formula	case	functional	remark	electronic contribution to the permittivity along a	optical dielectric constant along the b axis	high-frequency dielectric constant along c
coherent rutile TiO$_{2}$/GeO$_{2}$ multilayer with periodic (001) stacking	Amm2 phase at zero stress, repeating sequence of 3 and 1 cation layers, undistorted rutile axes chosen with a ≤ b	PBEsol on r²SCAN+rVV10 geometries	this method missed its lab check	6.40	6.40	7.62
perovskite SrTiO3 with 1 La for Sr and 1 Al for Ti in 4 formula units	lowest arrangement found, (110) film at -2% biaxial strain, space group Pm, pseudocubic axes a ≤ b	DFT-PBEsol	the same calculation in PBEsol on the r2SCAN+rVV10 structure missed its lab check; for one orientation of the dopants; its symmetry isn't settled	5.72	5.72	5.66
anatase TiO2	(100) film at -1% biaxial strain, space group Imma, the ideal anatase cell's axes	DFT (LDA)	the same calculation in PBEsol on the r2SCAN+rVV10 structure missed its lab check	6.80	7.01	6.26
SrTiO$_{3}$ with the perovskite structure	(110) film clamped to the lattice of SrRuO3, space group Cc, pseudocubic axes a ≤ b	DFT (LDA)	the same calculation in PBEsol on the r2SCAN+rVV10 structure missed its lab check	6.31	6.31	6.34
8-formula-unit anatase TiO$_{2}$ cell containing 1 substitutional Dy_Ti and 1 interstitial H_i	most stable arrangement identified, P1 cell fully relaxed at 0 GPa, ideal anatase axis convention with a ≤ b	DFT (LDA)	the same calculation in PBEsol on the r2SCAN+rVV10 structure missed its lab check	5.95	6.32	5.68
Ruddlesden-Popper Sr3Zr2O7	(001) film at -2% biaxial strain, space group Cmc21, the ideal Ruddlesden-Popper cell's axes a ≤ b	DFT (LDA)	the same calculation in PBEsol on the r2SCAN+rVV10 structure missed its lab check	4.41	4.41	4.36
rutile TiO$_{2}$ codoped with 1 Y_Ti and 1 Ta_Ti per 16 f.u.	lowest-energy config. found, stress = 0, SG Cm, ideal rutile axes, a ≤ b	PBEsol on r²SCAN+rVV10 geometries	this method missed its lab check; the rutile cell can't hold a distortion that may lower it	6.97	6.97	8.13
defective SrTiO$_{3}$ in the perovskite structure with 1 O vacancy and 2 Ti-site Al per 8 f.u.	lowest arrangement found, stress-free, space group Amm2, pseudocubic axes a ≤ b ≤ c	DFT-PBEsol	the same calculation in PBEsol on the r2SCAN+rVV10 structure missed its lab check	5.55	5.55	5.63
LaAlO$_{3}$ with the perovskite structure	(001) film at +3% biaxial strain, space group Imma, pseudocubic axes a ≤ b	PBEsol on r²SCAN+rVV10 geometries	this method missed its lab check	4.85	4.85	4.69
CaHfO$_{3}$ with the perovskite structure	P21/m film in (001) orientation, strained 0% along both in-plane directions, a ≤ b in the pseudocubic basis	DFT (LDA)	the same calculation in PBEsol on the r2SCAN+rVV10 structure missed its lab check; functionals give different space groups	4.49	4.42	4.50
rutile-structured TiO$_{2}$ with 2 aluminum substituted for titanium and 1 missing oxygen atom per 8 formula units	epitaxial (100) film at a biaxial strain of +2%, most stable of the arrangements tested, P1 structure, in the ideal rutile frame	DFT (LDA)	the same calculation in PBEsol on the r2SCAN+rVV10 structure missed its lab check	5.51	5.75	6.55
rutile TiO2 with 4 Si for Ti in 8 formula units	one quasi-random cell, stress-free, space group Cm, the ideal rutile cell's axes a ≤ b	PBEsol on r²SCAN+rVV10 geometries	this method missed its lab check	5.30	5.30	6.19
SrSnO$_{3}$ with the perovskite structure	(110)-oriented film under -2% biaxial strain, Pnma phase, pseudocubic axes with a ≤ b	DFT (LDA)	the same calculation in PBEsol on the r2SCAN+rVV10 structure missed its lab check	4.33	4.33	4.27
rutile TiO2	(111) film strained 25% of the way to the lattice of MoO2, space group C2/c, the ideal rutile cell's axes a ≤ b	PBEsol on r²SCAN+rVV10 geometries	this method missed its lab check	7.14	7.14	8.73